Calculated properties

| formula | case | method | remark | result |
|---|---|---|---|---|
| Al(CH3CH(CH3)O)I2 adsorbed on Al-terminated Al3Ti(110) | - | RPBE//rev-vdW-DF2 | the same calculation in rev-vdW-DF2 missed its lab check | adsorption energy (negative values indicate binding) -1.54 eV; E_form (ref. Al(s), CH4(g), H2O(g), HI(g), H2(g)) -1.38 eV |
| SiMe3(NMe2) adsorbed on bare Si(100), with buckled dimers (p(2×2)) | coverage 0.85 × 10¹⁴ cm⁻², molecular state | r²SCAN+rVV10 | this method missed its lab check | E_ads (negative for stable adsorption) -1.70 eV |
| InMe3 adsorbed on chlorinated rutile TiO2(110), with 2.6 terminal Cl and 2.6 bridging Cl per nm² | coverage 0.87 per nm², intact | ωB97M-V//r²SCAN+rVV10 | not checked against measurements; partly dissociated, with a bond stretched by over 18%; depends on the slab's thickness; at best metastable, as a reacted form is lower in r2SCAN+rVV10 | E_ads (negative for stable adsorption) -1.43 eV |
| F adatom on Ir(111) precovered with 3.9 C atoms per nm² | surface cell area 1.03 nm² | r²SCAN+rVV10//rev-vdW-DF2 | the same calculation in rev-vdW-DF2 missed its lab check on clean surfaces; the search may have missed a lower arrangement of the layer | adsorption energy (negative values indicate binding) -3.47 eV; coverage-induced change in adsorption energy from the clean surface (positive if weaker) 0.04 eV |
| HfCl4 adsorbed on AlN(0001), F-terminated at θ = 3/4 with respect to top Al | coverage 1.00 × 10¹⁴ cm⁻², molecular state | r²SCAN+rVV10 | not checked against measurements; the slab has an unscreened polarization field; a bond of the surface opens | E_ads (negative for stable adsorption) -3.41 eV |
| Zr(NEtMe)4 adsorbed on bare bixbyite In2O3(111) | coverage 0.56 × 10¹⁴ cm⁻², molecular state | r²SCAN+rVV10 | not checked against measurements | E_ads (negative for stable adsorption) -3.32 eV |
| SiMe3(OMe) adsorbed on amorphous Si2N2O with 1.7 NH2, 3.4 OH and 3.4 NH per nm² | coverage 0.85 × 10¹⁴ cm⁻², molecular state | r²SCAN+rVV10 | not checked against measurements; one small patch, and a learned potential made the glass; the surface is metastable, as it has a lower form | E_ads (negative for stable adsorption) -0.79 eV |
| HfCl4 on non-crystalline Si3N4 with surface densities of 4.3 F and 4.3 NH per nm² | coverage 0.86 × 10¹⁴ cm⁻², molecular state | r²SCAN+rVV10 | not checked against measurements; one small patch, and a learned potential made the glass; the surface is metastable, as it has a lower form | E_ads (negative for stable adsorption) -0.98 eV |